DFT results

Calculations on MnCr3Ga2 (Amm2) with r2SCAN yield a Cr–neighbour distance averaged over the 8 closest atoms of 2.467 Å.
With r2SCAN, we obtain for Mn3CrGa2 (Amm2) a Cr–neighbour distance averaged over the 8 closest atoms of 2.447 Å.